r2SCAN gives BiPdSnO6 (space group P-31c) a DOS at EF with SOC of 0.38 per eV per atom.
r2SCAN predicts that Au2CuMg4 (space group No. 166) (remark: metallic, and in good metals electrons carry most of the heat) has a Pugh's ratio B/G of 2.24, a longitudinal elastic wave velocity (vl) of 4.04 km s⁻¹, a shear-wave speed cs of 2.14 km s⁻¹, a Debye velocity of 2.39 km s⁻¹, a ΘD of 270 K and a theoretical minimum κL of 0.66 W/mK.
r2SCAN shifted to the HSE06 gap gives LiHfPdIn (space group F-43m) a direct optical absorption coefficient α at λ = 589 nm of 62 per μm and an ideal solar cell efficiency for a 0.5 μm thick absorber with direct absorption only of 11.3 %.
r2SCAN gives AuGe3La2Pt4 (space group No. 115) a closest Pt–Ge contact distance of 2.41 Å, a closest Pt–Au contact distance of 2.66 Å and a closest La–Pt contact distance of 3.27 Å.
r2SCAN shifted to the HSE06 gap gives FPuSe (space group No. 11) a refractive index at 589 nm normal to the ab plane of 2.14, a refractive index nb at 589 nm of 2.35 and an index of refraction along a at a wavelength of 589 nm of 3.04.
r2SCAN predicts that La2Fe2C2N (space group C2/m) has an electronic DOS at the Fermi energy of 0.26 per eV per atom.
r2SCAN gives Y2Sc4In3C3 (space group C2/c) an electric field gradient (EFG) Vzz at yttrium nuclei of 2.30 ×10²¹ V/m² and a quadrupole asymmetry parameter for yttrium of 0.28.
r2SCAN gives PaCuGeO (space group P4/nmm) a real part of the relative permittivity at 633 nm of -5.6 and an imaginary part of the dielectric function at 633 nm of 17.
r2SCAN predicts that CdF6Pb (space group No. 163) has a mn* parallel to the (001) plane of 0.65 m₀ and an effective mass of electrons along the crystallographic c axis of 0.57 m₀.
r2SCAN predicts that Ca4PdPt3 (space group No. 123) has a modulus of elasticity in shear of 27.3 GPa, a Young's modulus E of 73.0 GPa, a Poisson ratio of 0.34, a mass per unit volume of 8.45 g/cm³, a bulk modulus (K) of 74.9 GPa and a universal anisotropy index A^U of 0.60.
r2SCAN predicts that Ag3InY2 (space group No. 69) has an Y 4d orbital occupancy per atom of 2.1, an EF-referenced center of mass of the occupied Y 4d partial DOS of -1.99 eV, an Ag 4d orbital occupancy per atom of 9.8, an EF-referenced center of mass of the occupied Ag 4d partial DOS of -4.97 eV, an In 5s orbital occupancy per atom of 1.3 and an EF-referenced center of mass of the occupied In 5s partial DOS of -5.89 eV.
r2SCAN gives As4Sc3Zr (space group No. 65) a computed energy gap of 0.00 eV.
r2SCAN gives As2MnO2Sr2Zn2 (space group No. 139) a net magnetization of 0.00 μ_B/atom.
r2SCAN+rVV10 gives AcNa3Np2Te6 (space group No. 12) a ⟨q_Bader⟩(Na) of 0.86 e, a ⟨q_Bader⟩(Ac) of 1.89 e, a ⟨q_Bader⟩(Np) of 1.68 e and a ⟨q_Bader⟩(Te) of -1.30 e.
r2SCAN shifted to the HSE06 gap predicts that BiMg2ZrO6 (space group R3) has a refractive index at 589 nm (E ⊥ c) of 2.47 and a nc(589 nm) of 2.31.
r2SCAN predicts that YFeCoP2 (space group I-4m2) has a logarithmic derivative of the magnetic moment with respect to volume of 2.81 and a bulk modulus (K) of 132 GPa.
r2SCAN gives Ge3La4Rh4 (space group No. 15) a La 5d contribution to N(EF) in states per eV per La atom of 0.40, a La 4f contribution to N(EF) in states per eV per La atom of 0.062, a Rh 4d contribution to N(EF) in states per eV per Rh atom of 0.33, a Ge 4s contribution to N(EF) in states per eV per Ge atom of 0.020 and a Ge 4p contribution to N(EF) in states per eV per Ge atom of 0.33.
r2SCAN+U gives F6FeTl (space group No. 163) a closest Fe–F contact distance of 1.94 Å and a closest Tl–F contact distance of 2.17 Å.
r2SCAN+rVV10 predicts that C16H14FeN6S4 (space group No. 2) has an effective electron mass at 7° to the [01−1] direction of 2.5 m₀, an effective electron mass at 20° to the [1−1−1] direction of 4.0 m₀ and an effective electron mass at 23° to the [111] direction of 16 m₀.
r2SCAN gives MgInSn6 (space group P4/mmm) an elastic constant C11 of 55.3 GPa, an elastic constant C12 of 49.6 GPa, an elastic constant C13 of 46.3 GPa, an elastic constant C33 of 52.5 GPa, an elastic constant C44 of 5.1 GPa and an elastic constant C66 of 22.9 GPa.
r2SCAN predicts that Nb6Si5 (space group Ibam) has a cell volume per atom of 15.7 Å³/atom.
r2SCAN+rVV10 predicts that YBi3Te6 (space group P21/m) has a cell volume per atom of 34.5 Å³/atom.
r2SCAN predicts that CoNiTa4 (space group No. 97) has a modulus of elasticity in shear of 79.1 GPa, a Young's modulus E of 213 GPa, a Poisson ratio of 0.35, a mass per unit volume of 15.2 g/cm³, a bulk modulus (K) of 235 GPa and a universal anisotropy index A^U of 0.66.
r2SCAN gives CrMg2S8Y3 (space group No. 166) a CBM effective mass of 1.00 m₀.
r2SCAN+rVV10 predicts that Ca4Ru (space group No. 72) has a spectral width of the indefinite-permittivity range of 0.00 eV and a mean ε2 over 800–2500 nm (interband only, no Drude term) of 21.
r2SCAN predicts that HfPd9Y2 (space group No. 123) has a spectral reflectance R(λ) at 450 nm of 60 %, a spectral reflectance R(λ) at 550 nm of 56 %, a spectral reflectance R(λ) at 633 nm of 53 % and a spectral reflectance R(λ) at 650 nm of 52 %.
r2SCAN+U gives KLiMn2O12Si4 (space group No. 12) a ⟨q_Bader⟩(K) of 0.91 e, a ⟨q_Bader⟩(Li) of 0.91 e, a ⟨q_Bader⟩(Mn) of 1.81 e, a ⟨q_Bader⟩(Si) of 3.34 e and a ⟨q_Bader⟩(O) of -1.57 e.
r2SCAN gives CaCuGe3La (space group No. 69) a worst-axis ρ0λ of 47.9 ×10⁻¹⁶ Ω m².
HSE06 gives F6OsRb (space group No. 166) a computed lowest direct bandgap of 3.83 eV.
r2SCAN predicts that Cs2Mo7O22 (space group No. 15) has a pressure derivative of the band gap of 0.2 meV/GPa, a computed bandgap volume deformation potential αV of 0.00 eV, a computed volume deformation potential of the minimum direct band gap of 0.00 eV and a bulk modulus (K) of 17.8 GPa.
r2SCAN gives AlTaTi2 (space group No. 63) a small-sphere absorption in water over the 400–700 nm range of 12 μm²/μm³ and a small-sphere absorption in water over the 700–1350 nm range of 5.1 μm²/μm³.
r2SCAN+rVV10 predicts that K3La2ErSe6 (space group C2/m) has a cell volume per atom of 30.5 Å³/atom.